HfZrS4, sheet, +1.6% uniaxial strain along a shortest lattice vector; MACE-MPA-0 (machine-learned potential); total energy per atom referenced to zero strain: 2.196 meV atom⁻¹; 2D uniaxial stress σ (positive in tension): 1.107 N/m
Al3 As2 Sb1 (P3m1), uniaxial [0001] strain of -1.5%; PBEsol; total energy per atom referenced to zero strain: 2.003 meV atom⁻¹; applied uniaxial stress (σ > 0 for tension): -1.679 GPa
ordered TiS1.5Se0.5 (P3m1); PBE+D3(BJ); incompressibility: 43 GPa
Al3 B5 N8 (Amm2); PBEsol+D3(BJ) (remark: doubtful); orientationally averaged effective hole mass (harmonic average): 1.130 m_0
Au1 Sb2 Sn2 (C222); PBEsol; average DOS within approximately ±0.2 eV of the Fermi level: 0.501 states/eV per atom
HfWTi2O8 (P-4m2), +3% biaxial strain in the (110) plane; CHGNet 0.3.0 (machine-learned potential); average volume per atom: 13.1 Å³/atom
ordered Mg0.25Cd0.5Zn0.25O (P3m1); PBE; formation energy per atom: -1.53 eV/atom
Ag2 La1 (Imma), cell parameters taken from LaZn2; r2SCAN; average DOS within approximately ±0.2 eV of the Fermi level: 0.673 states/eV per atom
SnGeTe2 (Pmn21), -2.25% biaxial strain in the (010) plane, other dimensions held; r2SCAN (remark: doubtful); average DOS within approximately ±0.2 eV of the Fermi level: 0.041 states/eV per atom
CaCdZn6S8 (P-42m); HSE06@PBE; theoretical band-gap energy: 2.90 eV
Pt2MnGa (Fm-3m); r2SCAN; average volume per atom: 14.8 Å³/atom
IrCoGeSi (P21), -1.5% uniaxial strain along [100]; PBE; a-axis lattice constant: 4.569 Å; b-axis lattice constant: 4.811 Å; unit-cell edge length c: 4.819 Å; crystallographic density D_x: 11.04 g/cm³; mean NN distance: 2.345 Å; shortest Ge nearest-neighbour distance: 2.377 Å